First-principles data

TaCsP2O8 (C2/m, monoclinic), N atom occupying an O lattice site (site 2 of 3), substitution level 1/24; r2SCAN meta-GGA; computed max. energy gap near E_F: 1.477 eV; computed highest occupied to lowest unoccupied eigenvalue gap: 1.477 eV
In2GaAl3Sb6 (Pm), neutral Ga-on-In antisite (site 1 of 2), 24-atom cell; AM05; computed max. energy gap near E_F: 0.267 eV; computed highest occupied to lowest unoccupied eigenvalue gap: 0.267 eV